Simulation summary

compound; space group; case; functional; remark; result
MgCdZn2O4; Cm; -; PBE+D3(BJ); -; hole eff. mass (directional harmonic avg.) 0.575 m_0
Sn2CSi9; P3; -; DFT-r2SCAN; doubtful: the gap is so narrow that the bands may be inverted; hole eff. mass (directional harmonic avg.) 0.255 m_0
HfZrCl8; P2; -; DFT (LDA); doubtful; hole eff. mass (directional harmonic avg.) 1.386 m_0
SnPtS2Se2; P2/m; two-dimensional crystal, 2 layers; r²SCAN+D3(BJ); doubtful; hole eff. mass (directional harmonic avg.) 0.874 m_0
Li4Sc2BiSbS8; P-1; -; vdW-DF; -; "hole eff. mass (directional harmonic avg.) 0.578 m_0; enthalpy of mixing ΔH_mix from the C2/m end members Li2ScBiS4 and Li2ScSbS4 0.640 meV/atom"
Al4P3As; R3m; -; PBE+D3(BJ); -; hole eff. mass (directional harmonic avg.) 0.339 m_0
CaCdI4; P2/m; two-dimensional crystal, 1 layer; PBE+D3(BJ); -; hole eff. mass (directional harmonic avg.) 0.785 m_0
InAlO3; R3c; -; optB88-vdW; doubtful; hole eff. mass (directional harmonic avg.) 2.960 m_0